Slip by 1/6[11-2] on the (111) plane in aluminum arsenide (AlAs) (space group F-43m, no. 216) (glide set) was studied in r²SCAN, where its magnitude of the slip vector equals 2.318 Å.
Slip by 1/6[11-2] on (111) in AlSb (space group F-43m) (in the glide set) was studied in r²SCAN, where its magnitude of the slip vector equals 2.522 Å.